DFT results

Ni$_{3}$Hf [Pm$\bar{3}$m] was studied in PBEsol+DMFT, where its largest lasting moment of a d shell in the paramagnet equals 0.035 μB, its largest instantaneous moment of a d shell equals 1.015 μB and its mass enhancement of the quasiparticles equals 1.129. Within mBEEF, TiPtNiZn [I-4m2] is found to have a density of states within about 0.2 eV of the Fermi level of 0.371 states/eV per atom and a mean Fermi velocity of 2.068 10⁵ m/s. CuNi$_{2}$Y$_{2}$ [Immm] was studied in HSEsol, where its computed band gap equals 0.00 eV. Within evGW@r2SCAN, ordered Rb$_{0.5}$Cs$_{0.5}$ScS$_{2}$ [P$\bar{6}$m2] is found to have a computed smallest direct gap of 4.890 eV. PtMnH$_{6}$ [R$\bar{3}$] was studied in PBEsol+DMFT, where its largest lasting moment of a d shell in the paramagnet equals 4.771 μB and its largest instantaneous moment of a d shell equals 4.796 μB. Na2Pb2S3 [C2/m] was studied in PET-OMAD-S (machine-learned potential), where its volume equals 28.3 Å³/atom. CsBrCl2 [R-3m] was studied in PET-MAD-S 1.6 (machine-learned potential), where its bulk modulus equals 12 GPa. InS [R3m] (under biaxial strain of -3.6% in the (0001) plane) was studied in rev-vdW-DF2, where its energy relative to the unstrained cell equals 21.19 meV/atom and its mean in-plane stress, positive in tension equals -3.651 GPa. Within SG4, MoNb$_{7}$C$_{4}$ [P3m1] is found to have a density of states within about 0.4 eV of the Fermi level of 0.477 states/eV per atom and an energy of mixing from Mo2C and Nb2C in the P-3m1 structure of -10.34 meV/atom. Cu$_{4}$AgNb [F$\bar{4}$3m] was studied in GGA-PBEsol, where its formation energy equals 0.08 eV/atom. zinc-blende CoN was studied in SCAN, where its volume equals 9.4 Å³/atom. ordered Cs$_{0.5}$Rb$_{0.5}$CaAs [P4mm] (same cell size and shape as CsRbCa$_{2}$P$_{2}$) was studied in HSE06, where its computed smallest direct gap equals 2.498 eV. SnYCu [P6$_{3}$mc] was studied in PET-OMAD-S (machine-learned potential), where its volume equals 20.8 Å³/atom. Zn$_{3}$CaO$_{4}$ [R$\bar{3}$m] was studied in mBJ (remark: doubtful), where its hole mass (harmonic mean over directions) equals 1.131 m_e. PtZn$_{2}$O$_{4}$ [Cmmm] was studied in GGA-PBEsol, where its volume equals 11.4 Å³/atom. Cd$_{2}$ZnO$_{3}$ [Cc] was studied in r²SCAN (remark: doubtful: the gap is so narrow that the bands may be inverted), where its mean electron effective mass equals 0.06 m_e. MgCu2Zn3 [P6/mmm] was studied in r²SCAN, where its resistivity times mean free path, ρλ (along c) equals 8.810 10⁻¹⁶ Ω m². Mg3MoAs4 [Pmn21] was studied in PET-OMAD-S (machine-learned potential), where its lowest optical phonon at the zone centre (negative if imaginary) equals 28.51 cm⁻¹. Within GGA-PBEsol, ZrPtPd2 [P4/mmm] is found to have a volume of 15.7 Å³/atom. K2HfWO6 [Fm-3m] was studied in LDA, where its formation energy equals -2.93 eV/atom. Within r2SCAN+D3(BJ), 8H-ZnS [P6$_{3}$mc] (-3.6% biaxial (10$\bar{1}$0) strain at constant perpendicular cell length) is found to have an energy relative to the unstrained cell of 31.89 meV/atom and a mean in-plane stress, positive in tension of -7.908 GPa. ordered ZnS$_{0.4}$Se$_{0.2}$Te$_{0.4}$ [R3m] was studied in PET-OMat-S (machine-learned potential), where its formation energy equals -0.60 eV/atom. Within HSE06, VSrO$_{2}$ [C2/m] (remark: doubtful) is found to have a hole mass (harmonic mean over directions) of 3.154 m_e. Within PET-MAD-S 1.6 (machine-learned potential), RuHfSc$_{4}$ [P4/mmm] is found to have an elastic constant C44 of 42.76 GPa, a Poisson's ratio (Hill average) of 0.259, a longitudinal speed of sound in a polycrystal of 4.377 km/s, a transverse speed of sound in a polycrystal of 2.495 km/s and an elastic Debye temperature of 295.6 K.